First-principles data

Calculations on rhombohedral Li<sub>2</sub>Co<sub>3</sub>SbO<sub>8</sub> (space group R-3m, no. 166) with PBE+U yield a max. atomic spin moment m<sub>s</sub> of 0.000 μB.
Calculations on Tl6TaNbO8 (space group Amm2) with MACE-MPA-0 (machine-learned potential) yield a wavenumber of the lowest-lying optical phonon at the Brillouin zone centre (negative if imaginary) of -39.04 1/cm.
Calculations on tetragonal Fe<sub>2</sub>PtPd (space group P4/mmm, no. 123) (opposite spins on successive (001) layers) with DFT (PBEsol) yield a lattice parameter a of 3.820 Å, a unit cell dimension c of 3.629 Å, a calculated density of 12.96 g/cm^3 and an average nearest-neighbor distance ⟨d<sub>NN</sub>⟩ of 2.634 Å.
Calculations on rutile-type VF<sub>2</sub> (-0.5% biaxial strain parallel to (001)) with DFT (PBEsol) (remark: without LO-TO splitting) yield an ω<sub>max</sub>(Γ) of 478 1/cm.
Calculations on ZrNbRu2Si2 (space group Pm) (+2% biaxial strain in the (010) plane) with DFT (r2SCAN) yield a density of states within about 0.4 eV of the Fermi energy of 0.659 states/eV per atom and a direction-averaged in-plane stress σ<sub>ip</sub> (positive for tension) of 4.684 GPa.
With MACE-MPA-0 (machine-learned potential), we obtain for Ga2AlSb3 (space group Imm2) (remark: without LO-TO splitting) an ω<sub>max</sub>(Γ) of 282 1/cm.
With WC, we obtain for tetragonal Ba<sub>2</sub>YCu<sub>3</sub>O<sub>8</sub> (space group P4/mmm, no. 123) (-1% biaxial strain parallel to (001)) a density of states within about 0.4 eV of the Fermi energy of 0.484 states/eV per atom.
Calculations on trigonal CuCo<sub>2</sub>Ni (space group P3m1, no. 156) with DFT (PBEsol) yield a formation energy from the elements of 0.0 eV per atom.
Calculations on rhombohedral GaBN<sub>2</sub> (space group R3m, no. 160) with GW (G0W0@PBE) yield a theoretical min. direct gap of 4.780 eV.
Calculations on HfSi3C2Ge2 (space group P3m1) with r2SCAN+rVV10 yield a density of states within about 0.2 eV of the Fermi energy of 0.317 states/eV per atom.
Calculations on AuTlAsCl (space group P3m1) (at 2 GPa) with DFT-LDA yield a density of states within about 0.2 eV of the Fermi energy of 0.543 states/eV per atom.
Calculations on tetragonal In<sub>2</sub>GaPAs<sub>2</sub> (space group I-4m2, no. 119) with DFT-LDA yield a wavenumber of the lowest-lying optical phonon at the Brillouin zone centre (negative if imaginary) of 57.11 1/cm.
Calculations on Al4PAsSb2 (space group Ama2) with MACE-MPA-0 (machine-learned potential) yield a volume of 25 Å3/atom.
With DFT (PBEsol), we obtain for rhombohedral In<sub>2</sub>AsSb (space group R3m, no. 160) (-1% [1-100] uniaxial strain) an average transverse strain of 0.323 %.
Calculations on chalcopyrite CuAlTe<sub>2</sub> (uniaxially strained by +2.4% along [110], zero transverse strain) with SevenNet-l3i5 (machine-learned potential) (remark: without LO-TO splitting) yield an ω<sub>max</sub>(Γ) of 297 1/cm.
With DFT (PBEsol), we obtain for tetragonal RbCuMnS<sub>2</sub> (space group I-4m2, no. 119) (-3% biaxial strain parallel to (001)) a magnetic moment of 1.0 μ_B/atom.
With DFT (PBE), we obtain for orthorhombic Hf<sub>3</sub>N<sub>2</sub>O<sub>3</sub> (space group Cmcm, no. 63) (-0.75% [100] uniaxial strain) a direction-averaged hole mass m<sub>h</sub> (harmonic mean) of 0.916 mₑ.
Calculations on hexagonal Al<sub>2</sub>SeS (space group P-6m2, no. 187) (-2.25% biaxial strain parallel to (0001)) with PBE+D3(BJ) (remark: without LO-TO splitting) yield an ω<sub>max</sub>(Γ) of 498 1/cm.
With rSCAN, we obtain for LaTiO2S (space group P4/mmm) (remark: doubtful: it includes the strain energy of another functional's geometry) a formation energy from the elements of -2.8 eV per atom.
Calculations on NiSb (space group F-43m) with PET-OMat-S (machine-learned potential) yield a formation energy from the elements of 0.2 eV per atom. In experiments on NiSb (NiAs type, P63/mmc), the formation enthalpy is -66.2 kJ/mol (298 K).
Calculations on Pb2SSe (space group R-3m) with PET-MAD-S 1.6 (machine-learned potential) yield a formation energy from the elements of -0.7 eV per atom.
With DFT (PBE), we obtain for trigonal PtCu<sub>2</sub> (space group P-3m1, no. 164) ((0001) biaxial strain, ε<sub>∥</sub> = +1.5%, ε<sub>⊥</sub> = 0) (remark: without LO-TO splitting) an ω<sub>max</sub>(Γ) of 222 1/cm.
Calculations on ZnAl<sub>2</sub>O<sub>4</sub> spinel (space group Fd-3m, no. 227) (-1.2% biaxial strain parallel to (001)) with SevenNet-0 (machine-learned potential) yield an energy relative to the unstrained structure of 2.167 meV/atom and a direction-averaged in-plane stress σ<sub>ip</sub> (positive for tension) of -2.993 GPa.
With TPSS, we obtain for rhombohedral Al<sub>4</sub>Zr<sub>2</sub>C<sub>5</sub> (space group R-3m, no. 166) (+0.75% biaxial strain parallel to (0001)) a density of states within about 0.4 eV of the Fermi energy of 0.170 states/eV per atom.